| Crystal | Symmetry | Theory | Remark | Enthalpy of mixing ΔH_mix from the Fm3̄m end members CoSi₂ and CoSn₂ [meV/atom] |
|---|---|---|---|---|
| Co2Sn3Si | Pn-3m | PET-OMAD-S (machine-learned potential) | doubtful: the cell and its end members may not have kept one structure | 126 |